Computed values

- PtCu$_{3}$Al (R3m), neutral vacancy on the Pt sublattice, 35-atom supercell, referenced to the pure elements: PET-OMat-S (machine-learned potential) ΔE$_{f}$ 1.74 eV
- MgZrGe2O7 (C2), neutral O vacancy (site 3 of 4), 33-atom cell, from the pure elements: r2SCAN+rVV10 ΔE$_{f}$ 3.21 eV
- Mg$_{2}$ZrPt$_{3}$ (P-3m1), neutral vacancy on the Pt sublattice (next to 5 Mg and 3 Zr), 36-atom supercell, referenced to the pure elements: r²SCAN ΔE$_{f}$ 1.67 eV
- Zr$_{6}$PtPd (Pm-3), neutral Zr-on-Pd antisite defect, 32-atom supercell, referenced to the pure elements: PET-MAD-S 1.6 (machine-learned potential) ΔE$_{f}$ 1.60 eV
- HfTa$_{3}$C$_{4}$ (Cmmm), neutral vacancy on the Ta sublattice (site 2 of 2), 32-atom supercell, referenced to the pure elements: LDA (remark: doubtful: it includes the strain energy of another functional's geometry) ΔE$_{f}$ 5.91 eV
- Ir$_{3}$Ni (Pmmm), neutral Ni-on-Ir antisite defect (next to 10 Ir and 2 Ni), Ir-rich environment, 32 atoms per supercell: HSE06 (remark: doubtful: it includes the strain energy of another functional's geometry) ΔE$_{f}$ 0.29 eV
- InGa6P3As4 (R3m), neutral P-on-Ga antisite (site 4 of 6), 42-atom cell, from the pure elements: r²SCAN ΔE$_{f}$ 2.93 eV
- In$_{2}$Ga$_{2}$Al$_{3}$Sb$_{7}$ (Imm2), neutral Sb-on-In antisite defect, 28-atom supercell, referenced to the pure elements: r²SCAN ΔE$_{f}$ 1.79 eV
- Ba$_{2}$SrPbSe$_{4}$ (P2/m), neutral vacancy on the Se sublattice (next to 3 Ba, 1 Pb and 2 Sr), 32-atom supercell, referenced to the pure elements: HSE06 ΔE$_{f}$ 4.29 eV
- PbPdO2 (Imma), neutral O vacancy, 32-atom cell, from the pure elements: MACE-MPA-0 (machine-learned potential) ΔE$_{f}$ 2.90 eV
- Na$_{3}$PoF (Pm-3m), neutral vacancy on the Na sublattice, 40-atom supercell, referenced to the pure elements: HSE06 (remark: doubtful: it includes the strain energy of another functional's geometry) ΔE$_{f}$ 2.52 eV
- MnFe2Co8Ni (Cmm2), neutral Co vacancy (next to 11 Co and 1 Ni), 36-atom cell, from the pure elements: MACE-MPA-0 (machine-learned potential) ΔE$_{f}$ 1.64 eV